Calculated properties

Q: What does rev-vdW-DF2 give for scission of surface-bound Mo(C₆H₆)₂ into surface-bound Mo(C₆H₆) and C₆H₆ on Mo(110) predosed with H to 11.4 atoms/nm² (slab area 1.75 × 10⁻¹⁴ cm² per cell) (remark: this method missed its lab check on clean surfaces' barriers; the clean surface's value is doubtful; DFT didn't follow the whole path; it binds differently on the clean surface)?
A: The transition-state energy relative to that on the clean surface, both referenced to the gas phase is 1.41 eV.

Task: estimate the r²SCAN result for an O atom (bonded to 3 In and 1 Zn; 2.71 Å from the defect) at interstitial H (charge -1; as H on metal; nearest metals Zn at 1.6 Å, Zn at 1.7 Å, Zn at 2.9 Å, In at 2.9 Å and Ga at 3.0 Å) in amorphous 5:1:3 indium-gallium-zinc oxide (remark: such values missed their lab check; a learned potential made the glass; usually not the lowest form at this charge).
Answer: ¹⁷O quadrupolar coupling constant C_Q -1.33 MHz and quadrupole asymmetry parameter η 0.86

Q: What does r²SCAN give for W at the Rh(111)/TiN(111) coincidence interface with N-terminated TiN (1.00 nm² of interface per solute atom, surface cell ratio 16:13, relative rotation 13.9°, residual TiN strain -0.4% / -0.4%) (remark: not checked against measurements; an idealized interface, with no sites tried inside the TiN)?
A: The solute binding energy at the most stable site relative to a substitutional site in bulk Rh, negative if bound is -0.33 eV.

Task: estimate the RPBE//rev-vdW-DF2 result for CCHCHCC adsorbed on Cu(111) (remark: the same calculation in rev-vdW-DF2 missed its lab check).
Answer: E_f (vs. CH₄(g), H₂(g)) 9.84 eV

Q: What does r2SCAN+SOC + Boltzmann transport with a constant mean free path give for LuRuB₂ (Pnma, orthorhombic) (after r2SCAN structural relaxation, unit cell with b < a < c) (remark: not checked against measurements)?
A: The transverse orbital magnetoresistance ratio averaged over three axes for field times mean free path of 100 T nm is 2.8 %, the transverse orbital magnetoresistance ratio averaged over three axes for field times mean free path of 1000 T nm is 72 %, the orbital contribution to the longitudinal magnetoresistance at Bλ = 100 T nm, averaged over x, y and z is 0.96 % and the orbital contribution to the longitudinal magnetoresistance at Bλ = 1000 T nm, averaged over x, y and z is 15 %.

Q: What does r²SCAN give for lanthanum on hafnium's site in a stack of monoclinic HfO₂(010) sandwiched between W(110) electrodes (site 2.6 Å from the electrode's outer plane (interface 1), 5 O neighbours, 9.4×10¹³ /cm²) (remark: one site in one model; not checked against measurements)?
A: The ΔE_form (Fermi level of the electrode, dhcp La and hcp Hf reference phases) is -0.04 eV.

Q: What does PBE0-D3(BJ)/SMD//B3LYP-D4 give for aqueous-phase Si–N bond cleavage by H2O in the silicon nitride model cluster Si(NH₂)₂(OH)-N(SiH₃)₂ (associative reaction in pure water with 3 more waters included explicitly, alternative to the lowest route found) (remark: this method missed its lab check; ωB97M-V's Si-N barriers are far below those from measured etch rates)?
A: The ΔG‡ at 25 °C (maximum rise in G from the reactants or any prior minimum) is 76.8 kJ/mol.

Q: What does CCSD(T)//ωB97X-D3(BJ) give for the gas-phase dissociative electron attachment e⁻ + TeOF2 → TeF2⁻ + O (remark: not checked against measurements)?
A: The thermochemical reaction threshold ΔE(0 K) is 2.28 eV.

Task: estimate the optB88-vdW//rev-vdW-DF2 result for the reaction CH3C* → CH3* + C* on Si-terminated ZrSi2(021) (axes c < a < b) (remark: the same calculation in rev-vdW-DF2 missed its lab check).
Answer: transition-state energy relative to the adsorbed reactant 1.51 eV

Task: estimate the harmonic transition-state theory on RPBE//rev-vdW-DF2 result for the bond scission of adsorbed SiBr₂CH₃ that gives CH₃* and SiBr₂* on Si-terminated MoSi₂(112) with the tetragonal crystal structure.
Answer: log10(kf/s⁻¹) at 200 °C -6.8, log10(kf/s⁻¹) at 300 °C -3.4, log10(kf/s⁻¹) at 400 °C -1.0 and log10 of the reverse rate coefficient in s⁻¹ per surface site at 300 °C, for unit coverages of the reacting species -3.6

Q: What does RPBE//rev-vdW-DF2 give for TiBr₃ adsorbed on TiN(100) exposing both N and Ti atoms (remark: the same calculation in rev-vdW-DF2 missed its lab check)?
A: The surface binding energy of the adsorbate, Eb (negative if bound) is -1.81 eV and the formation energy (reference species: Ti(s), HBr(g), H₂(g)) is -4.71 eV.

Task: estimate the rev-vdW-DF2 on r2SCAN+rVV10 geometries result for one hafnium atom on free-standing monolayer 1H-MoSe₂ with one molybdenum vacancy (remark: not checked against measurements; leaving the opening costs more).
Answer: barrier to cross the sheet from its most stable binding site 6.42 eV

Task: estimate the ωB97M-V/SMD//B3LYP-D4 result for the second transition state in the aqueous oxidation of the Si-H bond of Si(OSiH3)2(SiH3)-H (a cluster model of silicon's native oxide) by HO2⁻ (3 further explicit waters, etchant at 1 mol/L, multistep oxidation; at this point: H-O forms, Si-H breaks, O-O breaks and H transfer).
Answer: Wiberg bond order between the central Si and the leaving H 0.49, intrinsic atomic orbital partial charge on the central silicon atom 1.32 e and IAO charge on the leaving H -0.20 e

Q: What does r²SCAN give for an adatom of titanium on the C54 TiSi₂(111) surface that ends in a plane of silicon (top atoms shifted to the lowest form found in the cut's own cell, with a the shortest axis and c the longest) (remark: not checked against measurements; a lower path may exist; the path runs obliquely to this direction)?
A: The ν0 along [1̄10] from the Vineyard formula is 16 THz and the unstable-mode frequency at the saddle point, [1̄10] hop (magnitude) is 3.5 THz.

Q: What does HSE06 give for the Al_Mo defect in an MIM stack of amorphous SiO₂ between Mo(110) electrodes with an excess of 1.8 O/nm² (outermost electrode layer at interface 1, site coordinated by 6 Mo + 2 O, 8.9×10¹³ cm⁻²) (remark: one site in one model; includes a wider rearrangement of the stack; a hybrid's energy for a metal is a doubtful reference; not checked against measurements)?
A: The formation energy at the electrode's Fermi level (against fcc Al and bcc Mo) is -1.25 eV.

Q: What does ωB97M-V//ωB97X-D3(BJ) give for the gas-phase dissociative ionization e⁻ + Co(CO)(NO)(SMe2) → Co(CO)(NO) + Me2S⁺ + 2 e⁻ (remark: not checked against measurements; spin-contaminated)?
A: The thermochemical reaction threshold ΔE(0 K) is 9.74 eV.

Task: estimate the r²SCAN result for an W atom inserted into amorphous Ta₃₆Si₁₄N₅₀ (relaxed from the largest voids, site-averaged) (remark: this method missed its lab check; a learned potential made the glass; the glass settled further at some sites; a lower path may be missing; single hops understate the barrier to diffusion).
Answer: min Em (single hop) 2.04 eV and saddle-point solution energy of the lowest-barrier hop vs. bulk W 3.37 eV

Task: estimate the PBEsol ΔSCF on r2SCAN+rVV10 geometries result for a C atom (bonded to 2 H, and to 2 Ni and Al of the surface) of intact adsorbed CH2 on bare, unpassivated (110) NiAl (coverage = 1.08/nm2) (remark: not checked against measurements).
Answer: C 1s BE shift from C with 4 bonded H neighbors in CH₄ vapor (WF of the adsorbate-free surface added) -2.78 eV

Q: What does ωB97M-V//ωB97X-D3(BJ) give for the gas-phase ligand exchange BCl3 + SiH4 → BHCl2 + SiH3Cl (remark: not checked against measurements)?
A: The enthalpy of reaction at 298 K is -13.2 kJ/mol, the Gibbs free energy of the products relative to the reactants at 100 °C and 1 bar is -22.3 kJ/mol, the Gibbs free energy of the products relative to the reactants at 200 °C and 1 bar is -24.7 kJ/mol, the Gibbs free energy of the products relative to the reactants at 300 °C and 1 bar is -27.0 kJ/mol and the Gibbs free energy of the products relative to the reactants at 400 °C and 1 bar is -29.2 kJ/mol.

Task: estimate the r2SCAN+rVV10//PBE0-D3(BJ) result for the gas-phase reaction CoI2 → CoI + I (remark: not checked against measurements; spin-orbit coupling is treated only roughly).
Answer: reaction enthalpy at 298 K 296.1 kJ/mol

Task: estimate the r2SCAN ΔSCF result for a defect pair of a Zn-for-Ga substitution and an O-for-N substitution in α-gallium mononitride (charge 0, atom: Ga with 3 N at 1.92 to 1.93 Å and 1 O at 1.96 Å, 2.0 Å from the defect) (remark: such values missed their lab check, which had only other elements).
Answer: Ga 2p core-level shift relative to the perfect crystal 0.45 eV, initial-state contribution to the Ga 2p core-level shift relative to the perfect crystal 0.36 eV and screening contribution to the Ga 2p binding-energy shift with respect to the pristine crystal 0.09 eV

Q: What does r2SCAN + T-matrix and Boltzmann transport give for an O-for-As substitution in zinc-blende gallium monoarsenide (q = 0, 1 unpaired e⁻, off-site O, n_def = 1 × 10²⁰ cm⁻³) (remark: this method missed its lab check; leaves out scattering by the defect's spin or reorientation)?
A: The relative decrease in lattice thermal conductivity κL at 300 K is 52 % and the extra thermal resistivity at T = 300 K is 25 m K/kW.

Q: What does rev-vdW-DF2//r2SCAN+rVV10 give for the reaction AsH* → As* + H* (decomposition of an adsorbed fragment; the group's H moves to a surface Ge atom that is two bonds from its site) bridging the two atoms of one dimer (Ge and Ge) on otherwise clean Si(001)-2×1, with its top layer of Ge (simulation box cross-sectional area: 2.36 nm2) (remark: not checked against measurements)?
A: The reaction energy is 0.15 eV.

Task: estimate the r2SCAN-D4//ωB97X-D3(BJ) result for gaseous CClBrI (name: bromochloroiodomethyl radical).
Answer: adiabatic ionisation energy 7.72 eV

Task: estimate the rev-vdW-DF2//r2SCAN+rVV10 result for the reaction EtOH → OEt* + H* (by O-H scission, opening one of the surface's Si-N bonds; EtOH = ethanol) on amorphous Si3N4 with 4.3 NH2 and 4.3 NH per nm² (1.16 nm² cell) (remark: not checked against measurements; its edge-sharing tetrahedra may be unusually reactive; one patch of a glass that a learned potential made; the slab has a lower form).
Answer: reaction energy before product desorption, relative to the separated reactants, with the surface annealed -0.98 eV

Task: estimate the scalar-relativistic r2SCAN result for a two-atom system of uncharged Li and Br in free space (lowest-energy electronic solution found, classical scattering integral over the repulsive part of the pair potential, Li impact on Br at rest, energy as E_lab) (remark: not checked against measurements).
Answer: stopping cross section due to elastic nuclear collisions at 109 eV 30.0 eV Å², stopping cross section due to elastic nuclear collisions at 326 eV 45.0 eV Å², stopping cross section due to elastic nuclear collisions at 1087 eV 60.1 eV Å² and stopping cross section due to elastic nuclear collisions at 3261 eV 66.3 eV Å²

Q: What does RPBE//r2SCAN+rVV10 give for the removal of one surface atom as CH2(g) on diamond (100) surface, initially bare with (2×1) symmetric dimers, with 7.9 × 10¹⁴ H atoms/cm² adsorbed (periodic surface cell, 1.01 nm² in area) (remark: not checked against measurements; an upper bound; r2SCAN+rVV10's magnetism here may be an artefact)?
A: The lowest-energy removal cost among the sites examined, any ligands taken off the surface is 9.52 eV.

Task: estimate the r²SCAN result for Al_Nb substitutional defect in amorphous NbN (mean across local environments, one per site) (remark: a learned potential made the glass).
Answer: net atomic charge of Al from Bader analysis 2.27 e, Bader volume of Al 4.9 Å³, magnetic moment of Al 0.0 μB and shortest interatomic distance from Al 1.97 Å

Q: What does LDA give for monolayer SnTe in the SnS structure (at +2% strain along the armchair axis with the other axis held, uniform polarization reversal at fixed lattice) (remark: not checked against measurements)?
A: The switching energy barrier is 1.06 meV per 4-atom cell.

Task: estimate the r2SCAN+rVV10 result for a free-standing (100) film of 6 cation layers cut from rutile (P42/mnm) TiO2 (2×2 cell, with 3 × (O replaced by NH) on each face per 54 Å² cell) (remark: not checked against measurements; sensitive to the arrangement of H).
Answer: average cation–NH bond length for NH coordinated to 2 cations on the higher-vacuum-level face 1.93 Å, average Bader charge of NH bonded to 2 cations on the surface with the higher vacuum level -0.99 e, average cation–NH₂ bond length for NH₂ coordinated to 2 cations on the higher-vacuum-level face 2.11 Å, average Bader charge of NH₂ bonded to 2 cations on the surface with the higher vacuum level -0.55 e, average M–O_2c bond length at the higher-vacuum-level surface 1.85 Å and Bader charge averaged over O atoms bound to 2 cations on the face of higher vacuum level -1.09 e

Task: estimate the LAK on r2SCAN geometries result for an O atom (bonded to 2 Ga and 1 Zn at 1.87 to 2.00 Å) in amorphous InGaZnO₄ (non-defective cell, melt-quench realization 1) (remark: such values missed their lab check; a learned potential made the glass).
Answer: ¹⁷O quadrupolar coupling constant C_Q 5.04 MHz

Task: estimate the B2GP-PLYP-D3(BJ)//ωB97X-D3(BJ) result for the gas-phase dissociative electron attachment e⁻ + AlMe2(OAc) → AlMe2⁻ + OAc (remark: not checked against measurements).
Answer: thermochemical reaction threshold ΔE(0 K) 5.16 eV